We ran r2SCAN on Mn₄Ba₂GeP₃ (space group #99) and found that its largest local moment is 3.71 Bohr magnetons, its magnetization is 0.00 T, its magnitude of the spin polarization at the Fermi level is 0.0 % and its energy advantage of parallel spin alignment over the best alternative arrangement is -336 meV per magnetic atom.

We ran r2SCAN+rVV10 on HgAgTlTeSe (space group #62) (NM calculation) and found that its enthalpy of formation is -0.24 eV atom⁻¹.